Computed values

| Crystal | Space group | Case | experimental value | Method | Remark | Result |
|---|---|---|---|---|---|---|
| CdCl2-type nickel iodide (10-11) surface | R-3m | top layer I, then Ni | - | r2SCAN+U+rVV10 | - | outer atoms move out from slab middle (I) 0.18 Å |
| Ge2Sb2S5 (11-21) surface | P-3m1 | top layer S, then Ge | - | r2SCAN+rVV10 | - | work function 4.57 eV |
| Y3Ge7 (110) surface | Cmmm | top layer a half-occupied layer of Ge, then Ge and Ge | - | DFT-r2SCAN | - | work function 4.16 eV |
| rock-salt NaBr | Fm-3m | (100) surface, ending in NaBr over NaBr | NaBr (Fm-3m): surface energy = 0.178 J/m² ((001) face, extrapolated to 0 K, cleavage or contact angle) | r2SCAN+rVV10 | - | surface energy 0.24 J/m² |
| phospham (PN2H) | P212121 | (010) surface plane, top layer H, then N and N | - | DFT-r2SCAN | - | surface energy 1.55 J/m² |
| digallium pentatelluride (Ga2Te5) | Cmc21 | substitutional I impurity at the Te site (I_{Te}), crystallographic site 4a located at 0, 0.14, 0.57 | - | DFT-HSE06 | further charges may be stable | transition level above valence band (+1/-1) 1.15 eV; transition level below conduction band (+1/-1) 0.09 eV |
| Mg3TeSe2 | Cc | substitutional vanadium impurity at the Mg site, crystallographic site 4a located at 0.03, 0.41, 0.02 | - | r2SCAN+rVV10 with HSE06 band edges | - | emission width at 300 K (electron capture at charge +1) 0.35 eV |
| GaAl3O6 | P-1 | native Ga interstitial (Ga_{i}) | - | r2SCAN with HSE06 band edges | further charges may be stable | transition level above valence band (+3/+1) 3.62 eV; transition level below conduction band (+3/+1) 2.14 eV |
| triclinic calcium arsenate fluoride apatite (100) surface | - | top layer a half-occupied layer of Ca, then 2 O, O and Ca3As3O4F, from the bulk band edges | - | DFT-r2SCAN | - | electron affinity 1.42 eV |
| Ta4GaC3 | P63/mmc | (10-10) surface, ending in Ga (out of Ta2GaC2) over 2 Ta (out of Ta4C2), 2 C (out of Ta2GaC2), Ta2Ga (out of Ta2GaC2), Ta2C2 (out of Ta4C2), Ta2C2 (out of Ta2GaC2) and Ta2GaC2 | - | DFT-r2SCAN | - | work function 3.74 eV |
| MgHg2S3 | Cmc21 | antisite Mg on the Hg sublattice (Mg_{Hg}), in the growth limit that most favours this defect | - | r2SCAN+rVV10 with HSE06 band edges | - | formation energy with Fermi level in mid gap -0.03 eV |
| double perovskite Ca2ScSbO6 | - | substitutional Pr impurity at the Ca site (Pr_{Ca}) | - | r2SCAN with HSE06 band edges | - | unpaired electrons outside 4f shells (charge +1) 0.00; unpaired electrons outside 4f shells (charge 0) 1; unpaired electrons outside 4f shells (charge -1) 0.00 |
| IGZO (InGaZnO4) | P2/m | N-vacancy pair (N_{O}–V_{Zn}), ordered alloy phase | - | DFT-HSE06 | the host may rearrange around N_O–v_Zn(0); N_O–v_Zn can rearrange into a lower defect; the host may rearrange around v_Zn(0) | binding energy (positive if they attract) (between neutral defects) 2.21 eV |
| Al0.5Pd0.5F3 | R-3c | random substitutional alloy | - | DFT-r2SCAN | - | mean sizes of spin moments in atomic spheres (Pd) 0.65 μB |
| Ho2ReB6 (100) surface | Pbam | top layer B, then a half-occupied layer of B and Ho | - | DFT-r2SCAN | - | tensile surface stress averaged over directions 1.3 N/m |
| ScInTe3 | Cmc21 | interstitial H atom (H_{i}) | - | r2SCAN+rVV10 with HSE06 band edges | - | transition level above valence band (+1/-1) 0.82 eV; transition level below conduction band (+1/-1) 0.34 eV |